First-principles data

Q: What does PBE0 give for Zn on Al's site next to interstitial H in wurtzite AlN [P63mc]?
A: The transition level above valence band (+1/0) is 0.45 eV and the transition level above valence band (0/-2) is 4.46 eV.

Task: estimate the HSE06 result for substitutional O on the As site (O_As) in Ga4AsP3 [P-43m] (remark: further charges may be stable).
Answer: transition level above valence band (+1/-1) 1.38 eV and transition level below conduction band (+1/-1) 0.56 eV

Task: estimate the HSE06 result for substitutional Si on the Hf site (Si_Hf) in ferroelectric orthorhombic hafnium oxide.
Answer: transition level above valence band (+1/0) 0.97 eV, transition level below conduction band (+1/0) 5.11 eV, transition level above valence band (0/-1) 4.96 eV, transition level below conduction band (0/-1) 1.12 eV, transition level above valence band (-1/-2) 5.06 eV and transition level below conduction band (-1/-2) 1.02 eV

Task: estimate the HSE06 result for Li on Zn's site in BeZnSn2As4 [I-4].
Answer: transition level above valence band (0/-1) 0.03 eV and transition level below conduction band (0/-1) 1.12 eV

Q: What does r2SCAN+rVV10 with HSE06 band edges give for interstitial H in Ba3SnTeS4 [Cmcm]?
A: The transition level above valence band (+1/-1) is 1.54 eV and the transition level below conduction band (+1/-1) is 1.22 eV.

Q: What does r2SCAN with HSE06 band edges give for interstitial O in scheelite-type YVO4 [I41/a]?
A: The transition level above valence band (+2/+1) is 0.62 eV, the transition level below conduction band (+2/+1) is 3.78 eV, the transition level above valence band (+1/0) is 1.12 eV, the transition level below conduction band (+1/0) is 3.28 eV, the transition level above valence band (0/-2) is 2.77 eV and the transition level below conduction band (0/-2) is 1.63 eV.

Q: What does HSE06 give for B vacancy in Al4B6O15 [R3] (site 9b at 0.18 0.04 0.31)?
A: The transition level above valence band (-1/-2) is 3.61 eV, the transition level below conduction band (-1/-2) is 4.15 eV, the transition level above valence band (-2/-3) is 4.46 eV and the transition level below conduction band (-2/-3) is 3.30 eV.

Task: estimate the HSE06 result for substitutional I on the Se site (I_Se) in OsSbSe [P21/c].
Answer: transition level above valence band (+1/0) 1.18 eV, transition level below conduction band (+1/0) 0.61 eV, transition level above valence band (0/-1) 1.22 eV and transition level below conduction band (0/-1) 0.57 eV

Q: What does HSE06 give for substitutional F on the O site (F_O) in 3R-silver indium oxide?
A: The transition level above valence band (+1/0) is 1.56 eV and the transition level below conduction band (+1/0) is 0.06 eV.

Q: What does DD-RSH-CAM give for Cr on In's site in In6WO12 [R-3]?
A: The transition level above valence band (+3/+2) is 1.01 eV, the transition level below conduction band (+3/+2) is 3.68 eV, the transition level above valence band (+2/+1) is 1.27 eV, the transition level below conduction band (+2/+1) is 3.42 eV, the transition level above valence band (+1/0) is 1.67 eV and the transition level below conduction band (+1/0) is 3.03 eV.

Task: estimate the HSE06 result for F on S's site in CuGeAsS [R3m].
Answer: transition level above valence band (+1/0) 0.37 eV and transition level below conduction band (+1/0) 0.02 eV

Q: What does HSE06 give for substitutional Cl on the O site (Cl_O) in aluminum tantalate [I41md] (Wyck. 8b, frac. coords. 0 0.2 0.25) (remark: further charges may be stable)?
A: The transition level above valence band (+1/0) is 3.80 eV and the transition level below conduction band (+1/0) is 0.47 eV.